Simulation summary

Compound  Space group  Method  Result
perovskite CdVO3  Pnma  r2SCAN+U  total magnetic moment per atom 0.00 μ_B/atom
ScCoIr  Imma  r²SCAN  ρ × λ (worst axis) 15.4 ×10⁻¹⁶ Ω m²; spin polarization of the current 24 %
dittmarite-type NH₄NiPO₄·H₂O  -  HSE06  calculated bandgap energy 5.65 eV
Al2 O1 Ti3  P4$_1$32, cubic  r²SCAN  3d-projected electron count per Ti site in the occupied bands 2.9; occupied Ti 3d band center relative to the Fermi level -1.65 eV; 3p-projected electron count per Al site in the occupied bands 2.5; occupied Al 3p band center relative to the Fermi level -3.15 eV; 2p-projected electron count per O site in the occupied bands 4.9; occupied O 2p band center relative to the Fermi level -6.89 eV
O12 Ra1 Sr3 Ti4  P4/mmm, tetragonal  r²SCAN  electron band mass 0.72 m_e
LaPd15Bi4  P4/mmm  r²SCAN  calculated bandgap energy 0.00 eV
Ga1 Hf1 Ru1  P$\bar{6}$2m, hexagonal  r²SCAN  ρ × λ (worst axis) 16.5 ×10⁻¹⁶ Ω m²
Ag1 Pd4 Sb1  C2/m, monoclinic  r²SCAN  ⟨V$_{Bader}$⟩(Pd) 16.1 Å³; ⟨V$_{Bader}$⟩(Ag) 15.3 Å³; ⟨V$_{Bader}$⟩(Sb) 17.3 Å³
titanium monotelluride  P6$_3$/mmc, hexagonal  r²SCAN  λ$_{dip}$ (reflectance) 390 nm; reflectance at the dip minimum 28 %
SrAl2Sb2  R-3m  r2SCAN+rVV10  average Bader charge of Sr 1.40 e; average Bader charge of Sb -1.91 e
Ag3 Al1 La1  I4mm, tetragonal  r²SCAN  5d-projected electron count per La site in the occupied bands 2.1; occupied La 5d band center relative to the Fermi level -2.12 eV; 4f-projected electron count per La site in the occupied bands 0.1; occupied La 4f band center relative to the Fermi level -1.63 eV; 4d-projected electron count per Ag site in the occupied bands 9.8; occupied Ag 4d band center relative to the Fermi level -5.16 eV
Ba2NiPtO6  Fm-3m  r2SCAN+U  bulk modulus 140 GPa
Ba3Ir2Si4  C2/m  r²SCAN  5p-projected electron count per Ba site in the occupied bands 6.0; occupied Ba 5p band center relative to the Fermi level -13.76 eV; 5d-projected electron count per Ir site in the occupied bands 8.2; occupied Ir 5d band center relative to the Fermi level -3.10 eV; 3p-projected electron count per Si site in the occupied bands 3.2; occupied Si 3p band center relative to the Fermi level -3.11 eV
Cu2 In1 Pt9  P4/mmm, tetragonal  r²SCAN  enthalpy of formation -0.22 eV atom⁻¹
Al2 Ba3  Cmmm, orthorhombic  r²SCAN  enthalpy of formation -0.15 eV atom⁻¹
tusionite (MnSn(BO$_3$)$_2$)  -  r2SCAN+U  EFG tensor eigenvalue V$_{zz}$ for Mn -2.05 ×10²¹ V/m²; asymmetry parameter of the electric field gradient at Mn 0.00; absolute value of the nuclear quadrupole coupling constant of manganese 16.4 MHz; position of the highest-frequency peak in the manganese NQR spectrum 4.91 MHz; EFG tensor eigenvalue V$_{zz}$ for Sn -1.73 ×10²¹ V/m²; asymmetry parameter of the electric field gradient at Sn 0.00